DFT results

According to HSE06, ordered In1.5Al0.5NP in Pmm2 has a calculated energy band gap of 0.00 eV.
At the HSE06 level, Pb7S5Se2 in C2/m (+3% biaxial strain in the (001) plane) shows a calculated energy band gap of 0.62 eV.
According to rev-vdW-DF2, TiNb2S2Se4 in P3m1 has a calculated energy band gap of 0.00 eV.
According to GGA-PBEsol, BeCu3Te4 in P-43m has a calculated energy band gap of 0.00 eV.
At the mBEEF level, C34H20F4O2 in P-1 shows a calculated energy band gap of 1.24 eV.
At the PBEsol0 level, Mn3Al3SiGe2 in Amm2 shows a calculated energy band gap of 2.73 eV.
According to GGA-PBEsol, Rb4MoS4 in P-43m (+1.2% shear strain between [110] and [001]) has a calculated energy band gap of 0.23 eV.
According to DD-RSH-CAM, wolframite InTaO4 in P2/c (+2% biaxial strain in the (010) plane, other dimensions held) has a calculated energy band gap of 5.96 eV.
According to r²SCAN, AlW4Mo5 in P4/mmm has a calculated energy band gap of 0.00 eV.
According to BEEF-vdW, MgLa2 in I4/mmm (at 6 GPa) has a calculated energy band gap of 0.00 eV.
At the r²SCAN level, Cu2CdTiTe4 in I-42m shows a calculated energy band gap of 0.51 eV.
According to LDA, CoPSe in P2_1/c (+2.4% biaxial strain in the (100) plane) has a calculated energy band gap of 0.00 eV.